DFT results

GGA-PBEsol gives Cu$_2$BaSi (Pmmn) a formation energy of -0.28 eV/atom.

SevenNet-l3i5 (machine-learned potential) gives CrAu2 (P63/mmc) (remark: not the ground state; doubtful: it relaxed to a cell whose proportions differ from the given one's by over 8%) a formation energy of 0.18 eV/atom.